Simulation summary

According to r2SCAN+rVV10, Rb3AsSe16 (Fd-3) has an electron density-of-states effective mass of 3.7 m₀, a CB effective density of states at 300 K of 1.8e+20 per cm³, a splitting between the lowest and second-lowest conduction bands of 0.00 eV, a mh* of 3.3 m₀, a valence band DOS mass of 6.1 m₀ and a Nv at 300 K of 3.7e+20 per cm³.
According to r2SCAN+rVV10, orthorhombic Ba2GaSnSe5 (Cmc21, no. 36) has a mean atomic volume of 28.8 Å^3/atom.
According to r2SCAN, orthorhombic Ta2Nb3Mo (Cmmm, no. 65) has a Ta 5d contribution to N(EF) in states per eV per Ta atom of 1.14, a Nb 4d contribution to N(EF) in states per eV per Nb atom of 0.99 and a Mo 4d contribution to N(EF) in states per eV per Mo atom of 0.81.
At the r2SCAN shifted to the HSE06 gap level, trigonal NaTb(SO4)2·H2O (P3121, no. 152) shows a n∞ of 1.61, an ion-clamped dielectric constant of 2.59, an index of refraction at 589 nm of 1.62, a birefringence Δn at long wavelengths of 0.037, a Δn(589 nm) of 0.039 and a V-number of 78.
According to r2SCAN, monoclinic PbZrO3 (P21/c, no. 14) has a lead electric field gradient (Vzz) of -35.8 ×10²¹ V/m², an asymmetry parameter of the electric field gradient at Pb of 0.02, a zirconium electric field gradient (Vzz) of 5.43 ×10²¹ V/m², an asymmetry parameter of the electric field gradient at Zr of 0.99, a size of the Zr NMR quadrupolar coupling CQ of 23.1 MHz and a position of the highest-frequency peak in the zirconium NQR spectrum of 6.12 MHz.
At the r2SCAN level, Y2Ni2Ir5 (R-3m) shows an average Bader volume of Y of 14.1 Å^3, an average Bader volume of Ni of 11.6 Å^3 and an average Bader volume of Ir of 19.2 Å^3.
At the r2SCAN+U level, monoclinic K2Cr(CO3)(PO4) (P21/m, no. 11) shows a size of the Cr NMR quadrupolar coupling CQ of 9.48 MHz, a position of the highest-frequency peak in the chromium NQR spectrum of 4.86 MHz, a carbon electric field gradient (Vzz) of 2.72 ×10²¹ V/m², an asymmetry parameter of the electric field gradient at C of 0.53, a phosphorus electric field gradient (Vzz) of -1.19 ×10²¹ V/m² and an asymmetry parameter of the electric field gradient at P of 0.79.
According to r2SCAN+rVV10, orthorhombic BaGdCuSe2S (Cmcm, no. 63) has a selenium electric field gradient (Vzz) of 9.61 ×10²¹ V/m², an asymmetry parameter of the electric field gradient at Se of 0.15, a sulfur electric field gradient (Vzz) of 5.33 ×10²¹ V/m², an asymmetry parameter of the electric field gradient at S of 0.74, a size of the S NMR quadrupolar coupling CQ of 8.94 MHz and a position of the highest-frequency peak in the sulfur NQR spectrum of 4.86 MHz.
According to r2SCAN, SrNiZn11 (C2/m) has a shortest Ni–Zn distance of 2.50 Å, a first-neighbor distance r(Zn–Zn) of 2.50 Å and a shortest Sr–Zn distance of 3.18 Å.
According to r2SCAN+rVV10, trigonal K2Tl12O7 (P-3, no. 147) has a ΔE_hull of 0.0 meV per atom, an atomization energy per atom of 3.19 eV atom⁻¹, a crystallographic density Dx of 9.19 g/cm³ and a formation energy with SOC of -0.747 eV atom⁻¹.
At the r2SCAN+U level, monoclinic Li4MnHfO6 (C2, no. 5) shows a shortest Mn–O distance of 1.91 Å, a shortest Li–O distance of 1.98 Å and a shortest Hf–O distance of 2.07 Å.
At the r2SCAN+rVV10 level, monoclinic La2YHfAs4 (P2/m, no. 10) shows a DOS at EF with SOC of 0.23 per eV per atom.
According to r2SCAN+rVV10, hexagonal NaHgSb (P63mc, no. 186) has a size of the Sb NMR quadrupolar coupling CQ of 20.9 MHz and a position of the highest-frequency peak in the antimony NQR spectrum of 6.27 MHz.
According to r2SCAN, rhombohedral Ba2CuAu6Ge (R-3m, no. 166) has a number of electrons in occupied 5p states per Ba atom of 6.0, a barycentre of the filled part of the Ba 5p band referenced to the Fermi energy of -14.27 eV, a number of electrons in occupied 3d states per Cu atom of 9.8, a barycentre of the filled part of the Cu 3d band referenced to the Fermi energy of -2.85 eV, a number of electrons in occupied 5d states per Au atom of 9.8 and a barycentre of the filled part of the Au 5d band referenced to the Fermi energy of -4.69 eV.
According to r2SCAN+rVV10, orthorhombic HfSbTe (Immm, no. 71) has a DOS at EF with SOC of 0.11 per eV per atom.
At the r2SCAN level, monoclinic Pt8B2P (C2/m, no. 12) shows an average Bader volume of Pt of 16.8 Å^3, an average Bader volume of B of 5.7 Å^3 and an average Bader volume of P of 10.8 Å^3.
At the r2SCAN level, tetragonal Cu2CdGeSe4 shows a copper electric field gradient (Vzz) of -0.64 ×10²¹ V/m², an asymmetry parameter of the electric field gradient at Cu of 0.00, a size of the Cu NMR quadrupolar coupling CQ of 3.39 MHz, a position of the highest-frequency peak in the copper NQR spectrum of 1.69 MHz, a cadmium electric field gradient (Vzz) of 4.14 ×10²¹ V/m² and an asymmetry parameter of the electric field gradient at Cd of 0.00.
At the r2SCAN level, tetragonal Ca3YSn12 (P4/mmm, no. 123) shows a ρλ product along the least favorable axis of 18.1 ×10⁻¹⁶ Ω m².
At the r2SCAN level, cubic Ta2NbMo (Fm-3m, no. 225) shows a mean atomic volume of 17.3 Å^3/atom.
At the r2SCAN level, Na2CePrS4 (P2/m) shows a splitting between the top valence band and the next same-spin band of 1.91 eV and an energy distance to the opposite-spin VBM of 1.96 eV.
According to r2SCAN, tetragonal NbIr3In2 (P4/mmm, no. 123) has a ΔHf of -0.32 eV atom⁻¹.
At the r2SCAN+rVV10 level, C14H14O5 (P-1) shows an average partial charge on carbon by Bader partitioning of 0.36 e, an average partial charge on hydrogen by Bader partitioning of 0.06 e and an average partial charge on oxygen by Bader partitioning of -1.18 e.
At the r2SCAN level, tetragonal Ti2Pt (I4/mmm, no. 139) shows a ΔHf of -0.76 eV atom⁻¹.
At the r2SCAN level, trigonal CaRhIrO6 (P-31c, no. 163) shows a linear pressure coefficient of Eg of -13.2 meV/GPa, a calculated ∂Eg/∂(ln V) of 1.28 eV, a calculated change in the smallest direct energy gap per unit volumetric strain of 0.75 eV, a d ln μ/d ln V of the magnetic moment μ of 0.37 and a bulk modulus B of 97.4 GPa.